First-principles data

| Compound | Symmetry | Case | Theory | Remark | Result | observed |
|---|---|---|---|---|---|---|
| Pt4Cu | R-3m | - | PBEsol | - | single-crystal elastic constant C33 375.1 GPa; single-crystal elastic constant C44 44.24 GPa; ν_VRH 0.374; speed of sound (longitudinal, polycrystalline) 4.319 km/s; isotropic aggregate VS 1.940 km/s; Debye temperature derived from elastic moduli 267.9 K | - |
| BaCaMgAu₂ | I4̄m2, no. 119 | neutral Ba vacancy defect (VBa), 25-atom supercell, referenced to the pure elements | HSE06 | doubtful: it includes the strain energy of another functional's geometry | energy of formation 2.3 eV | - |
| MoRh₅Ga₄(110) surface | P4/mmm, no. 123 | thickness t = 8.1 Å | PET-OMAD-S (machine-learned potential) | - | surface energy γ 1.7 J/m2 | - |
| β-RbCrCl₃(100) surface | C2/m, no. 12 | thickness t = 18.0 Å | PBEsol | not the ground state | ionisation energy 3.2 eV | - |
| chalcopyrite CuGaS₂ | I4̄2d, no. 122 | Sn incorporated on the Cu sublattice (SnCu), 1-in-8 replacement | HSE06 | - | substitution energy E_sub 3.5 eV | - |
| Y₃RhGa₃Si₂ | P31m, no. 157 | - | r2SCAN | - | near-Fermi-level density of states (DOS, window half-width ≈ 0.4 eV) 0.286 states/eV per atom | - |
| full-Heusler Sr₂AuBi(110) surface | - | thickness t = 13.9 Å | HSE06 | - | calculated lowest direct band-gap energy E_dir 0.376 eV | - |
| YIn₃N₄ | Pm3̄m, no. 221 | neutral N vacancy defect (VN) (next to 6 In), 32-atom supercell, referenced to the pure elements | PBEsol | - | energy of formation 1.3 eV | - |
| ordered Ge₀.₅Si₀.₅O₂(001) surface | P4̄2₁m, no. 113 | thickness t = 11.2 Å | PBEsol | - | conduction band minimum below the vacuum level 5.4 eV | - |
| CaHgAs | C2/m, no. 12 | - | MACE-MPA-0 (machine-learned potential) | - | average volume per atom 26 Å³ per atom | - |
| TaSn2S2Se4 | P3m1 | N substituting for S (next to 3 Ta), 1 in 8 | PET-OMat-S (machine-learned potential) | doubtful: it includes the strain energy of another functional's geometry | substitution energy E_sub 0.4 eV | - |
| YHfN₂(112̄0) surface | R3̄m, no. 166 | thickness t = 8.2 Å | MVS | - | near-Fermi-level density of states (DOS, window half-width ≈ 0.2 eV) 0.458 states/eV per atom | - |
| thenardite-type Cd₂SiO₄ | - | - | r2SCAN | - | formation energy per atom -2.1 eV per atom | - |
| K₅AuI₄(100) surface | I4/mmm, no. 139 | thickness t = 9.8 Å | HSEsol | - | ionisation energy 5.3 eV | - |
| ZrCo₃B₂ | P6/mmm, no. 191 | - | HSE06 | - | near-Fermi-level density of states (DOS, window half-width ≈ 0.4 eV) 0.343 states/eV per atom | - |
| LaAuZnAs2 | P3m1 | - | vdW-DF2 | - | near-Fermi-level density of states (DOS, window half-width ≈ 0.2 eV) 0.062 states/eV per atom | - |
| Nb3Si2 | P4/mbm | - | PBEsol | - | formation energy per atom -0.7 eV per atom | - |
| Ga₃AlP₂NAs | Pm, no. 6 | - | rMS-RPBEl | - | formation energy per atom -0.3 eV per atom | - |
| chalcopyrite AgGaS₂ | I4̄2d, no. 122 | Li incorporated on the Ag sublattice (LiAg), 1-in-8 replacement | DD-r²SCANH | - | calculated maximum gap around the Fermi energy 2.803 eV; calculated energy gap between occupied and unoccupied states 2.803 eV | undoped AgGaS2 (chalcopyrite, I-42d): band gap = 2.64 eV (298 K, direct) |
| Al5Si | P-62m | (10-10) surface, 16.9 Å film | HSE12s | doubtful: it includes the strain energy of another functional's geometry | surface energy γ 1.0 J/m2 | - |
| HfTiCo2Cu2Al2 | P-4m2 | neutral Al-on-Cu antisite, 32-atom cell, from the pure elements | HSE06 | doubtful: it includes the strain energy of another functional's geometry | energy of formation -0.3 eV | - |
| NbSn3S7Se | P3m1 | In substituting for Sn (site 3 of 3), 1 in 9 | rVV10 | - | substitution energy E_sub 0.5 eV | - |
| RuNi₃Cu₂(112̄0) surface | P3m1, no. 156 | thickness t = 7.6 Å | HSE06 | - | calculated band gap Eg 0.0 eV | - |
| Ca₂AgZn₃Sn₄ | P4̄m2, no. 115 | neutral Zn-on-Sn antisite (ZnSn) (site 1 of 3), 30 atoms per supercell | r2SCAN | - | mean outward relaxation of the nearest neighbours around the defect -0.163 Å; maximum host-atom displacement 0.187 Å | - |
| Mo₂CrRuN₄ | P3m1, no. 156 | - | PBEsol | - | calculated band gap Eg 0.0 eV | - |
| WPt2 | Immm | - | BEEF-vdW | - | near-Fermi-level density of states (DOS, window half-width ≈ 0.4 eV) 0.548 states/eV per atom | - |
| ScSbSe₃ | R3m, no. 160 | nanosheet, 1-layer-thick film | rev-vdW-DF2 | doubtful | ionisation energy 6.4 eV | - |
| SrCa₂Ga₉ | R3̄m, no. 166 | - | SG4 | - | near-Fermi-level density of states (DOS, window half-width ≈ 0.4 eV) 0.416 states/eV per atom | - |
| NbRhNi₂(001) surface | Pmmn, no. 59 | thickness t = 9.2 Å | r²SCAN+rVV10 | - | near-Fermi-level density of states (DOS, window half-width ≈ 0.2 eV) 0.748 states/eV per atom | - |
| matlockite-type GdOCl(100) surface | - | thickness t = 5.8 Å | HSE03 | - | ionisation energy 6.2 eV | - |
| TiIr₅(100) surface | Cmmm, no. 65 | thickness t = 7.6 Å | r2SCAN | - | surface energy γ 3.3 J/m2 | - |
| GdVO₄ | I4₁/amd, no. 141 | - | HSE06 | - | calculated maximum gap around the Fermi energy 4.550 eV; calculated energy gap between occupied and unoccupied states 4.550 eV; largest atomic spin magnetic moment 6.949 μB | - |